Calculations on a Si atom (bonded to H and 3 Cl, and to N of the surface) of intact adsorbed SiHCl3 on clean TiN(100) (adsorbed at an areal density of 0.86/nm²) with PBEsol ΔSCF on r2SCAN+rVV10 geometries (remark: not checked against measurements; at best metastable, as a reacted form is lower) yield a Si 2p3/2 core-level shift relative to Si bonded to H and 3 Cl in gas-phase SiHCl$_3$, with the work function of the adsorbate-free surface added of -4.68 eV. With r2SCAN+rVV10, we obtain for GaCl$_3$/NiSi(010), clean surface, Pnma setting (b shortest) (adsorbed as the whole molecule, 0.89 per square nanometre) (remark: partly dissociated, with a bond stretched by over 18%; the thin slab distorts; the surface is metastable, as it has a lower form; at best metastable, as a reacted form is lower in r2SCAN+rVV10) a total Bader charge summed over the adsorbate atoms, net of nuclear charge of -0.83 e and a Δφ upon adsorption of 0.60 eV. Calculations on an O atom (bonded to 2 Ga and 1 Zn at 1.84 to 1.97 Å) in amorphous mixed oxide of indium, gallium and zinc in the atomic proportions 1:2:1 (melt-quench model no. 2, without defects) with LAK on r2SCAN geometries (remark: such values missed their lab check; a learned potential made the glass; the sign means little, as η is near 1) yield a ¹⁷O NMR quadrupolar coupling parameter C_Q of 5.12 MHz. Calculations on the aqueous conversion of [Ba(C3H2O4)(H2O)6] (distorted dodecahedral, singlet, ligand bound by 2 carboxyl O) to [Ba(C3H2O4)(H2O)6] (capped square antiprismatic, singlet, ligand bound by 3 carboxyl O) (ligand, in any protonation state: malonate) with LC-ωPBE-D3(BJ)/SMD//B3LYP-D4 with no outer waters (remark: not checked against measurements) yield a standard Gibbs energy difference (products − reactants) at 25 °C of 10.5 kJ mol⁻¹. Calculations on gaseous RuF6 (name: ruthenium hexafluoride) with B2GP-PLYP-D3(BJ)//ωB97X-D3(BJ) (remark: not checked against measurements; the double hybrid and the other functionals disagree; spin-contaminated; an electronic state is unsure) yield a vertical ionization potential of 14.31 eV. Calculations on thermal ALD of CoAl on Al/Co-terminated CoAl(110) from Co(iPr-dad)2, then AlH(CH3)2 (doses: 10 Pa for 2 s then 100 Pa for 10 s, with 5 s purges, iPr-dad: 1,4-diisopropyl-1,4-diazabutadiene) with a mean-field microkinetic model on r2SCAN+rVV10//rev-vdW-DF2 (worse than guessing on published processes) (remark: this model missed its lab check; the model has no sink for the precursor's carbon, so any that stays limits growth; the slab's lower magnetic state isn't used; no growth of CoAl, with solid C favoured; that may be false, as this functional puts deposition too far uphill; the co-reactant alone keeps depositing its own metal; not yet steady) yield a net Al gain per ALD cycle at a substrate temperature of 200 °C of 0.29 atoms/nm² and a net Co gain per ALD cycle at a substrate temperature of 200 °C of 0.00 atoms/nm². With LDA on r2SCAN+rVV10 geometries, we obtain for a slab model of the orthorhombic Pca21 HfO$_2$ (111) surface (free-standing, 2 cation layers) (polar axis along c, clean surfaces) (remark: not checked against measurements; includes the effect of the field from its faces' net charge) a surface excess energy per unit area relative to the parent crystal, averaged over both sides of 1.526 J/m2 and an excess energy over the monoclinic bulk crystal (space group P21/c) of 1117.8 meV per cation. With optB88-vdW//rev-vdW-DF2, we obtain for RhHCl2 adsorbed on Rh(111) (remark: the same calculation in rev-vdW-DF2 missed its lab check) a formation energy, ΔE$_{form}$, using solid Rh, HCl gas and H$_2$ gas as references of -1.69 eV. With LAK on r2SCAN geometries, we obtain for a Ga atom (bonded to 5 O; 3.06 Å from the defect) at an O vacancy holding one H (charge +1; as H on metal; the missing O was bonded to 3 In and 1 Ga; nearest metals Ga at 1.9 Å, In at 2.2 Å, In at 2.5 Å, In at 2.8 Å and In at 3.2 Å) in amorphous indium gallium oxide with an atomic In:Ga ratio of 1:1 (remark: such values missed their lab check; a learned potential made the glass) a quadrupole interaction constant C_Q of the ⁷¹Ga nucleus of 17.0 MHz. Calculations on gaseous GeCl3(NC4H8) (name: trichloro(pyrrolidino)germane) with binary-encounter-Bethe (BEB) theory on Hartree-Fock orbitals with an ωB97M-V threshold (remark: not checked against measurements) yield a total EI cross section (10 eV) of 0.134 Å², a total EI cross section (12 eV) of 0.427 Å², a total EI cross section (15 eV) of 2.24 Å², a total EI cross section (20 eV) of 7.38 Å², a total EI cross section (30 eV) of 15.0 Å² and a total EI cross section (50 eV) of 21.5 Å². Calculations on EtSH adsorbed on α-cristobalite SiO2(101) with 4.9 Si-CH3 per nm² (adsorbed as the whole molecule, 0.61 per square nanometre) with HSE06-D3//r2SCAN+rVV10 (remark: not checked against measurements) yield an adsorption energy, defined as E(adsorbate/surface) − E(surface) − E(free adsorbate) of -0.39 eV. Calculations on the reaction GaCl$_2$(OSiH$_3$)(g) + e⁻ → GaCl(OSiH$_3$)⁺(g) + Cl(g) + 2e⁻ with PBE0-D3(BJ)//ωB97X-D3(BJ) (remark: not checked against measurements) yield a minimum energy thermochemically required for the reaction at 0 K of 11.98 eV.